First-principles data

compound & symmetry & theory & min. Eu–1NN distance [Å] & d_max from Eu to its first coordination shell [Å] \\
\hline
EuScAl8 intermetallic & No. 12 & DFT (LDA) & 3.241 & 3.608 \\